Calculated properties

Calculations on InAs (F-43m) with Mn on 3.12% of the In sites (5.6×10²⁰ cm⁻³) (periodic array of neutral dopants, at the undoped r2SCAN+rVV10 lattice, no spin-orbit coupling) with r2SCAN (remark: the same calculation in HSE06 missed its lab check) yield a Burstein–Moss shift of the undoped host at the same hole concentration in the rigid-band approximation of 0.396 eV, an optical effective mass of the undoped host at the same hole concentration in the rigid-band approximation of 0.473 m_e and a rigid-band unscreened plasma energy of the pristine host at equal hole density of 1.27 eV.
With r2SCAN, we obtain for a Si dangling bond (backed by three C) near the interface of SiO2 on 4H-SiC(11-20) (0.8 Å into the 4H-SiC from interface 1, total charge +1, reaction: Si-H + H in a bond of the channel → bare Si + H2) (remark: one path at one site in one model; the bonds that change differ from those named; the H2 is bound to the site; may include a change elsewhere in the stack; the same calculation in HSE06 missed its lab check) an E_initial (ref. neutral dangling bond + H2(g) + h⁺ at the 4H-SiC VBM) of -1.62 eV, a ΔE_TS vs. neutral dangling bond, gas-phase H2 and a hole at the 4H-SiC valence band maximum of -0.56 eV and an energy of the final state relative to the neutral dangling bond, gas-phase H2 and a hole at the 4H-SiC valence-band edge of -1.34 eV.
With HSE06, we obtain for a missing oxygen atom adjacent to yttrium at the zirconium position in ordered Hf0.5Zr0.5O2 in Pc, No. 7 (polar orthorhombic phase, Hf and Zr in alternate (001) planes, charge 0, spin 1/2, on the O site with 1 Hf and 2 Zr at a mean 2.11 Å, about C1 symmetry, nucleus: Hf with 6 O at 2.03 to 2.20 Å, with the most spin) (remark: the isotropic part lacks core polarization) a ¹⁷⁷Hf principal hyperfine coupling constant (smallest in magnitude) of 123 MHz, a ¹⁷⁷Hf HFC principal value A_ii (second largest in magnitude) of 124 MHz and a hafnium-177 hyperfine interaction tensor eigenvalue farthest from zero of 154 MHz.
Calculations on the fifth transition state in the aqueous cleavage of the Si-N bond of SiCl(OH)2-NHSiH3 (a cluster model of nitride with leftover Cl) by HF with H3PO4 (3 further explicit waters, etchant at 1 mol/L, its parts already together, associative path; at this point: Si-N breaks) with ωB97M-V/SMD//B3LYP-D4 yield a Si–N(leaving group) Wiberg bond index of 0.07, an intrinsic atomic orbital (IAO) charge on the Si center of 1.82 e and an IAO partial charge of the leaving nitrogen atom of -1.02 e.